First-principles data

Compound & Symmetry & Case & Method & Remark & Result \\
\hline
GaMoO$_4$ & #109 & (310)-oriented surface, outermost layer 2 O, subsurface 2 O, GaMo and 2 O, from the bulk band edges & r²SCAN+U & - & IP 7.06 eV \\
MgGa$_2$SiAs$_4$ & #121 & point defect $\mathrm{Ga_{Mg}}$ & HSE06 hybrid DFT & - & (0/+1) thermodynamic transition level above the valence band edge 1.54 eV; (0/+1) thermodynamic transition level below the conduction band edge 0.01 eV \\
Bi2S6O21 & P-1 & Sn on Bi's site, site 2i at 0.33 0.41 0.72, in the growth that favours it most & r²SCAN with HSE06 band edges & - & defect formation energy with E$_F$ halfway between the VBM and CBM 0.87 eV \\
ScMg$_{1-x}$Al$_x$ (x = 0.767) & #221 & statistically disordered mixed crystal & r2SCAN meta-GGA & - & formation energy -0.39 eV per atom \\
La5Si3N9 & Cmce & (001) surface, ending in half a plane of La2N4 over Si, from the bulk band edges & r2SCAN meta-GGA & - & IP 4.12 eV \\
Al$_2$CS & #122 & (001)-oriented surface, outermost layer a half-occupied layer of Al, subsurface CS, from the bulk band edges & r2SCAN meta-GGA & - & IP 5.51 eV \\
Al2O3 & R-3c & Pd migration by the interstitial mechanism, corundum, charge +2, unpaired electrons: 2 & r2SCAN meta-GGA & If the spin changes on the way, to 0 unpaired electrons, the barrier in r2SCAN could be as low as 2.42 eV; If the spin changes on the way, to 0 unpaired electrons, the barrier in HSE06 could be as low as 2.41 eV & 3D migration barrier 2.98 eV \\
CrNb$_4$S$_8$ & #194 & dilute Mn impurity & r2SCAN meta-GGA & it replaces Cr; with a chemical potential of -2.48 eV for the replaced atom & solution energy E$_{sol}$ (elemental solute reference) -2.30 eV \\